Calculated properties

PBEsol predicts that N incorporated interstitially at a (110) twin boundary (TB) in MnP-type NiSi (1.47 solute atoms per nm²) (remark: not checked against measurements) has a segregation energy relative to the equivalent site in bulk NiSi (negative if bound), most stable site of -0.49 eV.